## amorphous Al2O3 with 7.2 OH/nm², reaction C6H5O* + H* → phenol at a full inhibitor layer of phenol (bound by phenol + OH* → C6H5O* + H2O; 3.6 per nm²), 1.11 nm² cell
transition-state theory on ωB97M-V//r²SCAN+rVV10 results
remark: r2SCAN+rVV10 missed its lab check on layers' densities and losses; one patch of a glass that a learned potential made; the loss may only thin the layer; the slab has a lower form
log10(r_net / s⁻¹) per site at 150 °C, competing reactions neglected: 3.7
log10(r_net / s⁻¹) per site at 250 °C, competing reactions neglected: 6.5
log10(r_net / s⁻¹) per site at 350 °C, competing reactions neglected: 8.1
log10(r_net / s⁻¹) per site at 450 °C, competing reactions neglected: 9.0